Calculated properties

Calculations on the (100) SnSrS2 surface (P21/m) (4.2 Å film) with PBEsol yield an electron affinity of 2.5 eV. Calculations on a sheet of In2TeS (R3m) (1 layer) with HSE06+D3 (remark: doubtful) yield an electron affinity of 4.5 eV. With r2SCAN+rVV10, we obtain for the (100) NbHfAlO6 surface (P42nm) (9.3 Å film) an electron affinity of 4.9 eV. Calculations on the (111) Cs2PoI6 surface (Fm-3m) (13.5 Å film) with r2SCAN yield an electron affinity of 4.1 eV. Calculations on the (11-20) surface of Ca2AgAuAs2 (P-6m2) (4.4 Å film) with MS0 yield an electron affinity of 3.4 eV. With r2SCAN+D3(BJ), we obtain for the (11-20) Ru2CaO6 surface (P-31m) (10.4 Å film) an electron affinity of 5.1 eV. With TASK, we obtain for the (100) facet of potassium aurate(III) (KAuO2) (Cmcm) (10.8 Å film) an electron affinity of 2.1 eV. With HSE06, we obtain for the (10-10) FrICl2 surface (R-3m) (10.9 Å film) an electron affinity of 3.1 eV. Calculations on the (010) surface of Ca2MgWN4 (Pmn21) (12.8 Å film) with optB86b-vdW yield an electron affinity of 1.9 eV. With PBEsol+D3(BJ), we obtain for the (001) SnCaBa surface (Pnma) (9.6 Å film) an electron affinity of 0.9 eV. With HSE06, we obtain for a slab model of the (001) surface of RuMgO4 (about 10 Å thick (on the ordered crystal's own axes)) (remark: doubtful) an electron affinity of 6.2 eV. With HSE06, we obtain for the (11-20) surface of Sr2AsI (R-3m) (18.2 Å film) an electron affinity of 2.1 eV. Calculations on a two-dimensional crystal of stannous sulfide (SnS) (Cmc21) (1 layer) with r2SCAN+rVV10 yield an electron affinity of 3.1 eV. In the lab, SnS (Pnma) shows an electron affinity of 3.65 eV (single crystal, 300 K, XPS and IPES). With PBEsol, we obtain for the (001) surface of beta-CsBiS2 (P21/c) (10.8 Å film) an electron affinity of 2.6 eV. Calculations on the (001) surface of Pb2PdCl6 (P21/c) (16.1 Å film) with PBEsol yield an electron affinity of 4.7 eV. With r2SCAN, we obtain for the (100) surface of NaAuO2 (Cmcm) (9.0 Å film) an electron affinity of 3.8 eV. With PBEsol, we obtain for Cl on the S site in a sheet of strontium dithionate (SrS2O6) (7.14% Cl) an electron affinity of 5.1 eV. With HSE06+D3, we obtain for a two-dimensional crystal of Te2As2Se (R-3m) (2 layers) an electron affinity of 4.0 eV. With r2SCAN, we obtain for the (11-20) Sn2Pb3Se2Te3 surface (R3m) (6.6 Å film) an electron affinity of 3.9 eV. Calculations on a two-dimensional crystal of Ge2STe with HSE06 (remark: doubtful) yield an electron affinity of 3.4 eV. With r2SCAN, we obtain for the (001) facet of platinum disulphide (PtS2) (Fd-3m) (10.0 Å film) an electron affinity of 5.3 eV. Calculations on the (010) CuLaSrTe3 surface (P21/m) (6.6 Å film) with PBEsol yield an electron affinity of 3.4 eV. With r2SCAN+rVV10, we obtain for the (010) orthorhombic bismuth vanadium tetraoxide surface (5.9 Å film) an electron affinity of 4.6 eV. With HISS, we obtain for a neutral vacant Te site in a sheet of Ga2TeSe (32-atom cell) (remark: doubtful) an electron affinity of 4.1 eV. With r2SCAN, we obtain for a two-dimensional crystal of indium tribromide (InBr3) (C2/m) (1 layer) an electron affinity of 4.1 eV. Calculations on a two-dimensional crystal of Mn2MgO8 with mTASK yield an electron affinity of 6.4 eV. Calculations on the (110) surface of NaLiZnSe2 (C2/m) (3.8 Å film) with HSE06 yield an electron affinity of 2.3 eV. With HSE12, we obtain for the (110) BiAuCa2 surface (Fm-3m) (10.6 Å film) an electron affinity of 2.9 eV. Calculations on the (110) CdBeO2 surface (I-42d) (8.2 Å film) with r2SCAN+rVV10 yield an electron affinity of 3.9 eV. With r2SCAN, we obtain for the (11-20) ZnNiY2O6 surface (R-3) (8.1 Å film) an electron affinity of 5.8 eV. Calculations on the (11-20) La2RbCsO4 surface (P-6m2) (9.3 Å film) with PBEsol yield an electron affinity of 0.9 eV. With PBEsol, we obtain for the (11-20) facet of zinc metasilicate (ZnSiO3) (R3m) (6.3 Å film) an electron affinity of 3.7 eV.